Calculated properties

Formula  Symmetry  System  Method  Frequency below which heat is carried in 100 nm grains (50%) [cm-1]  Frequency below which heat is carried in 100 nm grains (90%) [cm-1]
monoclinic Sr2PrSbO6  P2_1/c  at T = 600 K  r2SCAN  63  347
tetragonal MgSb2O4  P4_2/mbc  at T = 600 K  r2SCAN  61  355
VSb2O5  Pnma  at 300 K  r²SCAN+U  63  326
monoclinic Bi2CuPtO6  P2_1/c  at T = 600 K  r2SCAN  49  164
rhombohedral Y3VO6  R-3  at T = 600 K  r²SCAN+U  77  215
trigonal SrMg2Bi2  P-3m1  at T = 300 K  r²SCAN+rVV10  51  80
Sr2Hf7O16  R-3  at 300 K  r2SCAN  74  171
monoclinic Cu2HgGeTe3S  Cm  at T = 300 K  r²SCAN+rVV10  41  91
rhombohedral GaSbO3  R-3  at T = 300 K  r²SCAN+rVV10  70  210
tetragonal CuO  I4/m  at T = 600 K  r2SCAN  93  240
monoclinic ScOF  P2_1/c  at T = 300 K  r2SCAN  141  420
monoclinic ZnTeO4  P2/c  at T = 300 K  r2SCAN  90  362
rhombohedral LaY2ScSe6  R3  at T = 300 K  r²SCAN+rVV10  37  137
orthorhombic MgFe2O5  Cmcm  at T = 600 K  r²SCAN+U  98  324
Zn3MnSe4  I-42m  at 300 K  r2SCAN  59  124
NaInSi2O6 clinopyroxene  -  at T = 300 K  r2SCAN  109  412
cubic GeSi64  P-43m  at T = 300 K  r2SCAN  155  292
rhombohedral InTe  R-3m  at T = 600 K  r²SCAN+rVV10  35  63
rhombohedral SrGa2SnO6  R-3  at T = 300 K  r2SCAN  77  230
orthorhombic ScNbO4  Pnc2  at T = 300 K  r2SCAN  101  276
rhombohedral Mn2GaCr3S8  R-3m  at T = 600 K  r2SCAN  70  186
rhombohedral NaLa6OsI12  R-3  at T = 300 K  r²SCAN+rVV10  19  88
spinel CdCr2S4  -  at T = 600 K  r2SCAN  71  199
tetragonal BaNd2ZnS5  I4/mcm  at T = 300 K  r2SCAN  48  146
monoclinic Cu3TaTeSe2S  Cm  at T = 300 K  r2SCAN  42  69
cubic MnRh2S4  Fd-3m  at T = 300 K  r2SCAN  84  165
rosiaite-type SrSb2O6  -  at T = 600 K  r2SCAN  86  303
beta-CuB4O7  -  at T = 300 K  r2SCAN  178  486
cubic Pr3Au3Sb4  I-43d  at T = 300 K  r²SCAN+rVV10  35  94
monoclinic CoMn2O6  C2/m  at T = 600 K  r²SCAN+U+rVV10  177  332
langasite-type La3Ga5ZrO14  -  at T = 300 K  r2SCAN  64  303
rhombohedral TaSb3S8  R-3m  at T = 300 K  r²SCAN+rVV10  48  107